Simulation summary

Within r²SCAN+rVV10, a (011̄2)-oriented surface of AcO [P3̄m1, no. 164] is found to have a work function of 2.57 eV. Within r2SCAN, a (0001)-oriented surface of Al₃Sr [P6₃/mmc, no. 194] is found to have a work function of 2.40 eV. A (001)-oriented surface of AlMnSi₂ [P4/nmm, no. 129] (spin polarisation off) was studied in r2SCAN, where its work function equals 4.84 eV. A (111̄)-oriented surface of AlCo₃Si₅ [C2/c, no. 15] (spin polarisation off) was studied in r2SCAN, where its work function equals 4.55 eV. Within r2SCAN, a (0001)-oriented surface of HfP₄Si₂ [R3̄m, no. 166] is found to have a work function of 5.23 eV. Within r2SCAN, a (202̄1)-oriented surface of Al₂IrTa₃ [P6/mmm, no. 191] is found to have a work function of 4.51 eV. A (101̄0)-oriented surface of LiNiSn [P6₃/mmc, no. 194] (spin polarisation off) was studied in r2SCAN, where its work function equals 2.96 eV. A (0001)-oriented surface of N₁₀Sc₂Zr₇ [P6₃/mmc, no. 194] was studied in r2SCAN, where its work function equals 5.70 eV.